DFT results

formula & space group & theory & remark & formation enthalpy [eV atom⁻¹] \\
\hline
ordered PtS$_{0.5}$Se$_{1.5}$ & P3m1, trigonal & TPSS & doubtful: it includes the strain energy of another functional's geometry & -0.29 \\